Computed values

According to r2SCAN+U, Na2BiPuO6 in R3 has an electrons per atom (filled shells, Pu 5f) of 4.7, a band centre from the valence band top (filled shells, Pu 5f) of -2.61 eV, an electrons per atom (filled shells, O 2p) of 4.7 and a band centre from the valence band top (filled shells, O 2p) of -2.79 eV.

At the r2SCAN+rVV10 level, Cl6IrNaSr in P-31c shows an electrons per atom (filled shells, Ir 5d) of 7.4, a band centre from the valence band top (filled shells, Ir 5d) of -2.14 eV, an electrons per atom (filled shells, Cl 3p) of 5.5 and a band centre from the valence band top (filled shells, Cl 3p) of -3.01 eV.

At the DFT (r2SCAN) level, Eu2NbO7Sc in Imma shows an electrons per atom (filled shells, Nb 4d) of 2.5, a band centre from the valence band top (filled shells, Nb 4d) of -4.42 eV, an electrons per atom (filled shells, O 2p) of 4.9 and a band centre from the valence band top (filled shells, O 2p) of -2.63 eV.

At the DFT (r2SCAN) level, Co6Ho7Sn23 in P-3m1 shows an electrons per atom (filled shells, Ho 5d) of 2.3, a band centre from the Fermi level (filled shells, Ho 5d) of -2.77 eV, an electrons per atom (filled shells, Co 3d) of 8.1, a band centre from the Fermi level (filled shells, Co 3d) of -1.73 eV, an electrons per atom (filled shells, Sn 5s) of 1.4 and a band centre from the Fermi level (filled shells, Sn 5s) of -7.42 eV.